compound  case  method  remark  initial-state O 1s core-level binding energy shift relative to the O average in the defect-free film [eV]  initial-state contribution to the O 1s binding energy shift, referenced to the same atom with no defect present [eV]
low-density a-InGaZnO₄ model with ρ = 5.24 g·cm⁻³  O atom (bonded to 1 In, 1 Ga and 1 Zn; 2.59 Å from the defect) at an O vacancy holding one H (charge +1; as H on metal; the missing O was bonded to 1 Ga and 2 Zn; nearest metals Ga at 1.9 Å, Zn at 2.1 Å, Zn at 2.2 Å, Zn at 3.0 Å and Ga at 3.0 Å)  r²SCAN  not checked against measurements; a learned potential made the glass; includes a lasting rearrangement of the glass; without the cell's charged background, about 0.2 eV higher per unit of positive charge; with the core hole its sign may differ  0.09  0.07